First-principles data

compound; case; method; remark; log10 of the zero-point-corrected forward rate per second (at 125 °C); log10 of the zero-point-corrected forward rate per second (at 400 °C); log10 of the zero-point-corrected reverse rate per second (at 125 °C); log10 of the zero-point-corrected reverse rate per second (at 400 °C)
V_O near the SiO₂/Si(001) interface, model 3; 0.9 Å into the Si from interface 1, total charge 0, reaction: among the atoms of Si-Si + NH3, a step that breaks N-H and forms Si-H; r²SCAN+rVV10 + transition-state theory with a kT/h prefactor; "one path at one site in one model; a more direct path may be much lower; not checked against measurements"; 9.6; 11.2; 3.4; 7.5